First-principles data

| compound | space group | case | method | remark | m_h* (harmonic average over directions) [m0] |
|---|---|---|---|---|---|
| Sn2GeSiO8 | P2/m | +3% isotropic strain within the (001) plane | DFT (PBE) | - | 2.039 |
| scheelite-type AgTcO4 | I4_1/a | under 3 GPa pressure | DFT (r2SCAN) | - | 1.923 |
| Zn5S4Se | R3m | - | PBE+D3 | - | 0.385 |
| β-NaS | - | (11-20) biaxial strain, ε_∥ = +3%, ε_⊥ = 0 | SCAN | doubtful | 1.075 |
| Zn3SeTe2 | I-4m2 | +2.4% strain along the [001] axis, no transverse cell relaxation | mBJ | - | 0.331 |
| chalcopyrite MgSiP2 | I-42d | +1.5% biaxial strain in the (001) plane | mBJ | - | 0.420 |
| ordered MoSe1.5Te0.5 | P3m1 | - | DFT-LDA | - | 1.177 |
| α-Si3N4 | P31c | +1.5% biaxial strain in the (0001) plane, other dimensions held | DFT (PBEsol) | doubtful | 1.338 |